Computed values

Crystal & Case & Theory & Remark & Result \\
\hline
bare Pnma-NiSi(010) (shortest cell edge along b) & N atom (in C6H18N3Sn; bonded to 2 C and Sn, and to Si of the surface; N-C 1.48 to 1.49 Å, N-Sn 2.39 Å, N-surface Si 1.86 Å) of reacted Sn(NMe2)4 (split into C6H18N3Sn (on Ni and Si) and C2H6N (on Si)), coverage 0.44 × 10¹⁴ cm⁻² & r2SCAN ΔSCF on r2SCAN+rVV10 geometries & not checked against measurements; the thin slab distorts; the surface is metastable, as it has a lower form; other products may be lower & core-level N 1s binding-energy shift (relative to N bonded to 2 C and Sn in gaseous Sn(NMe2)4, after adding the adsorbate-free surface's work function) 0.42 eV; initial-state part of the N 1s shift (relative to N bonded to 2 C and Sn in gaseous Sn(NMe2)4, after adding the adsorbate-free surface's work function) 2.59 eV; final-state (screening) part of the N 1s shift (relative to N bonded to 2 C and Sn in gaseous Sn(NMe2)4, after adding the adsorbate-free surface's work function) -2.17 eV \\
Ru(Me-amd)2(CO)2 adsorbed on Al-terminated RuAl(100) precovered with 1.9 Me-amd per nm² & 1.61 nm² cell, Me-amd: N,N'-dimethylacetamidinate & rev-vdW-DF2 & - & shortest bond from adsorbate N to surface Al 1.98 Å; shortest bond from adsorbate O to surface Al 2.01 Å; shortest bond from adsorbate C to surface Al 2.05 Å; longest Ru-N bond length within the adsorbate 2.13 Å; longest C-N bond length within the adsorbate 1.46 Å; longest C-C bond length within the adsorbate 1.51 Å \\
anatase TiO2(001) after O-to-Br exchange of 5.5 O atoms/nm² (2 Br per O removed), starting from the clean surface & reaction O(surface) + 2 HBr(g) → 2 Br(surface) + H2O(g), surface area of 1.28 nm² per cell & r2SCAN+rVV10 & not checked against measurements; a rebuilt layer, which a real surface needn't reach; the starting surface has a lower form & mean reaction energy (from zero up to this coverage) -1.21 eV; mean reaction energy (from 3.1 per nm² up to this coverage) -0.36 eV \\
gaseous Zn(acac) & name: (acetylacetonato)zinc & binary-encounter-Bethe (BEB) theory on G0W0 levels//ωB97X-D3(BJ) & not checked against measurements & electron energy at the peak of the ionization cross section 84 eV \\